Computed values

According to r²SCAN, CaAu4Al2 [I4/mmm, No. 139] has an elastic stiffness constant C11 of 169 GPa, an elastic stiffness constant C12 of 113 GPa, an elastic stiffness constant C13 of 64.4 GPa, an elastic stiffness constant C33 of 210 GPa, an elastic stiffness constant C44 of 19.6 GPa and an elastic stiffness constant C66 of 25.6 GPa.

At the r²SCAN level, ScAuAl2 [Cmcm, No. 63] shows an elastic stiffness constant C11 of 210 GPa, an elastic stiffness constant C12 of 56.9 GPa, an elastic stiffness constant C13 of 95.9 GPa, an elastic stiffness constant C22 of 222 GPa, an elastic stiffness constant C23 of 71.2 GPa and an elastic stiffness constant C33 of 148 GPa.

According to r²SCAN, Mg6Ga5Bi [Cmmm, No. 65] has an elastic stiffness constant C11 of 74.2 GPa, an elastic stiffness constant C12 of 36.1 GPa, an elastic stiffness constant C13 of 37.3 GPa, an elastic stiffness constant C22 of 71.8 GPa, an elastic stiffness constant C23 of 38.1 GPa and an elastic stiffness constant C33 of 91.3 GPa.

According to r²SCAN, SrSi7P10 [P1, No. 1] has an elastic stiffness constant C45 of -6.8 GPa, an elastic stiffness constant C46 of 5.9 GPa and an elastic stiffness constant C56 of -5.3 GPa.

At the r²SCAN level, Ni2GeSi [Pmc2_1, No. 26] shows an elastic stiffness constant C11 of 216 GPa, an elastic stiffness constant C12 of 130 GPa, an elastic stiffness constant C13 of 159 GPa, an elastic stiffness constant C22 of 222 GPa, an elastic stiffness constant C23 of 105 GPa and an elastic stiffness constant C33 of 261 GPa.

At the r²SCAN level, Ti2CrCo [P4/mmm] shows an elastic stiffness constant C11 of 284 GPa, an elastic stiffness constant C12 of 76.3 GPa, an elastic stiffness constant C13 of 81.0 GPa, an elastic stiffness constant C33 of 250 GPa, an elastic stiffness constant C44 of 91.0 GPa and an elastic stiffness constant C66 of 79.7 GPa.

According to r²SCAN+rVV10, calcium dichloride (CaCl2) [Pbcn, No. 60] has an elastic stiffness constant C11 of 40.6 GPa, an elastic stiffness constant C12 of 30.4 GPa, an elastic stiffness constant C13 of 27.3 GPa, an elastic stiffness constant C22 of 47.5 GPa, an elastic stiffness constant C23 of 24.1 GPa and an elastic stiffness constant C33 of 52.5 GPa.

At the r²SCAN level, Ba3Au4Zn2 [C2/m, No. 12] shows an elastic stiffness constant C11 of 57.9 GPa, an elastic stiffness constant C12 of 41.5 GPa, an elastic stiffness constant C13 of 33.3 GPa, an elastic stiffness constant C22 of 75.2 GPa, an elastic stiffness constant C23 of 41.5 GPa and an elastic stiffness constant C33 of 62.6 GPa.

According to r²SCAN+U, La4Mn5Si4O22 [C2/m, No. 12] has an elastic stiffness constant C46 of -4.4 GPa.

According to r²SCAN, SrPd4As2 [Cmmm, No. 65] has an elastic stiffness constant C11 of 158 GPa, an elastic stiffness constant C12 of 68.8 GPa, an elastic stiffness constant C13 of 21.5 GPa, an elastic stiffness constant C22 of 113 GPa, an elastic stiffness constant C23 of 73.0 GPa and an elastic stiffness constant C33 of 148 GPa.

According to r²SCAN, TiVPt2 [P4/mmm, No. 123] has an elastic stiffness constant C11 of 295 GPa, an elastic stiffness constant C12 of 182 GPa, an elastic stiffness constant C13 of 152 GPa, an elastic stiffness constant C33 of 387 GPa, an elastic stiffness constant C44 of 137 GPa and an elastic stiffness constant C66 of 186 GPa.

According to r²SCAN, Rh4SiP [R-3m, No. 166] has an elastic stiffness constant C11 of 327 GPa, an elastic stiffness constant C12 of 168 GPa, an elastic stiffness constant C13 of 210 GPa, an elastic stiffness constant C33 of 291 GPa, an elastic stiffness constant C44 of 124 GPa and an elastic stiffness constant C14 of 61.9 GPa.

At the r²SCAN+rVV10 level, C9H25NOPbSi2 [P-1, No. 2] shows an elastic stiffness constant C45 of -0.6 GPa, an elastic stiffness constant C46 of 0.7 GPa and an elastic stiffness constant C56 of -1.1 GPa.

At the r²SCAN level, SrMg2In4 [I4/mmm, No. 139] shows an elastic stiffness constant C11 of 50.6 GPa, an elastic stiffness constant C12 of 44.8 GPa, an elastic stiffness constant C13 of 28.7 GPa, an elastic stiffness constant C33 of 68.2 GPa, an elastic stiffness constant C44 of 15.7 GPa and an elastic stiffness constant C66 of 15.5 GPa.

At the r²SCAN level, Sc6CoRh2 [Fmmm, No. 69] shows an elastic stiffness constant C11 of 136 GPa, an elastic stiffness constant C12 of 51.4 GPa, an elastic stiffness constant C13 of 79.4 GPa, an elastic stiffness constant C22 of 73.2 GPa, an elastic stiffness constant C23 of 51.7 GPa and an elastic stiffness constant C33 of 134 GPa.

At the r²SCAN level, Mn4CoGaN2 [P-6m2] shows an elastic stiffness constant C11 of 196 GPa, an elastic stiffness constant C12 of 59.1 GPa, an elastic stiffness constant C13 of 51.0 GPa, an elastic stiffness constant C33 of 235 GPa and an elastic stiffness constant C44 of 78.5 GPa.

According to r²SCAN, MgPt2Si [Cmcm] has an elastic stiffness constant C11 of 162 GPa, an elastic stiffness constant C12 of 130 GPa, an elastic stiffness constant C13 of 129 GPa, an elastic stiffness constant C22 of 232 GPa, an elastic stiffness constant C23 of 106 GPa and an elastic stiffness constant C33 of 352 GPa.

At the r²SCAN level, NbNiGa [F-43m, No. 216] shows an elastic stiffness constant C11 of 290 GPa, an elastic stiffness constant C12 of 112 GPa and an elastic stiffness constant C44 of 95.6 GPa.

At the r²SCAN level, Sb2O(SO4)2 [P4_12_12, No. 92] shows an elastic stiffness constant C11 of 64.4 GPa, an elastic stiffness constant C12 of 14.0 GPa, an elastic stiffness constant C13 of 5.6 GPa, an elastic stiffness constant C33 of 22.6 GPa, an elastic stiffness constant C44 of 15.4 GPa and an elastic stiffness constant C66 of 14.8 GPa.

At the r²SCAN level, YAs3O9 [Cc] shows an elastic stiffness constant C11 of 76.2 GPa, an elastic stiffness constant C12 of 23.2 GPa, an elastic stiffness constant C13 of 12.9 GPa, an elastic stiffness constant C22 of 56.7 GPa, an elastic stiffness constant C23 of 21.0 GPa and an elastic stiffness constant C33 of 39.8 GPa.

At the r²SCAN level, Ba2Sr3In2 [C2/m, No. 12] shows an elastic stiffness constant C46 of -0.4 GPa.

According to r²SCAN, Ti3Mn4P4 [Immm] has an elastic stiffness constant C11 of 251 GPa, an elastic stiffness constant C12 of 85.5 GPa, an elastic stiffness constant C13 of 85.8 GPa, an elastic stiffness constant C22 of 238 GPa, an elastic stiffness constant C23 of 38.2 GPa and an elastic stiffness constant C33 of 247 GPa.

According to r²SCAN+rVV10, calcium subnitride (Ca2N) [R-3m, No. 166] has an elastic stiffness constant C11 of 109 GPa, an elastic stiffness constant C12 of 29.7 GPa, an elastic stiffness constant C13 of 5.9 GPa, an elastic stiffness constant C33 of 59.4 GPa, an elastic stiffness constant C44 of 3.5 GPa and an elastic stiffness constant C14 of -1.3 GPa.

According to r²SCAN, NdAl3(BO3)4 [C2/c] has an elastic stiffness constant C44 of 72.8 GPa, an elastic stiffness constant C55 of 106 GPa, an elastic stiffness constant C66 of 109 GPa, an elastic stiffness constant C15 of 27.3 GPa, an elastic stiffness constant C25 of 48.6 GPa and an elastic stiffness constant C35 of 37.3 GPa.

At the r²SCAN+rVV10 level, C11H15N3O3 [P21] shows an elastic stiffness constant C11 of 18.0 GPa, an elastic stiffness constant C12 of 10.8 GPa, an elastic stiffness constant C13 of 7.8 GPa, an elastic stiffness constant C22 of 14.7 GPa, an elastic stiffness constant C23 of 11.3 GPa and an elastic stiffness constant C33 of 13.9 GPa.

According to r²SCAN, Zr3RhCu2 [Cmmm] has an elastic stiffness constant C44 of 42.6 GPa, an elastic stiffness constant C55 of 51.4 GPa and an elastic stiffness constant C66 of 22.6 GPa.

At the r²SCAN+rVV10 level, C10H8CoN2S2 [C2/c] shows an elastic stiffness constant C46 of 4.3 GPa.

At the r²SCAN level, Fe3Co4Rh [P4/mmm, No. 123] shows an elastic stiffness constant C11 of 351 GPa, an elastic stiffness constant C12 of 67.5 GPa, an elastic stiffness constant C13 of 177 GPa, an elastic stiffness constant C33 of 274 GPa, an elastic stiffness constant C44 of 145 GPa and an elastic stiffness constant C66 of 62.4 GPa.

At the r²SCAN level, Sm(OH)2Cl [Pnma, No. 62] shows an elastic stiffness constant C11 of 84.5 GPa, an elastic stiffness constant C12 of 46.1 GPa, an elastic stiffness constant C13 of 11.8 GPa, an elastic stiffness constant C22 of 146 GPa, an elastic stiffness constant C23 of 53.4 GPa and an elastic stiffness constant C33 of 78.3 GPa.

At the r²SCAN+rVV10 level, C13H13CuKN2O3S [P-1, No. 2] shows an elastic stiffness constant C45 of -2.0 GPa, an elastic stiffness constant C46 of 0.0 GPa and an elastic stiffness constant C56 of 0.4 GPa.

According to r²SCAN+rVV10, CuPd2Te6 [P-31m] has an elastic stiffness constant C11 of 122 GPa, an elastic stiffness constant C12 of 48.5 GPa, an elastic stiffness constant C13 of 47.1 GPa, an elastic stiffness constant C33 of 85.0 GPa, an elastic stiffness constant C44 of 19.9 GPa and an elastic stiffness constant C15 of 9.5 GPa.

According to r²SCAN, Sc2Ni3Pt3 [Pmmm, No. 47] has an elastic stiffness constant C11 of 275 GPa, an elastic stiffness constant C12 of 140 GPa, an elastic stiffness constant C13 of 139 GPa, an elastic stiffness constant C22 of 288 GPa, an elastic stiffness constant C23 of 145 GPa and an elastic stiffness constant C33 of 282 GPa.